Calculated properties

HSE06 run on low quartz (SiO2), F_O–N_O pair (remark: shallow levels aren't counted) finished: lowest stable charge = -2 e
HSE06 run on θ-Al2O3 in C2/m, Hf_Al–V_O pair (remark: shallow levels aren't counted) finished: lowest stable charge = -1 e
HSE06 run on β-Ga2O3, Hf_Ga–V_O pair (remark: shallow levels aren't counted) finished: lowest stable charge = 1 e
HSE06 run on rhombohedral LaAlO3 in R-3c, Ca_La–Ca_La pair (remark: shallow levels aren't counted) finished: lowest stable charge = -2 e
HSE06 run on alpha-quartz GeO2, V_O–V_O pair (remark: shallow levels aren't counted) finished: lowest stable charge = -2 e
HSE06 run on zircon-type ZrSiO4, La_Zr–La_Zr pair (remark: shallow levels aren't counted) finished: lowest stable charge = -2 e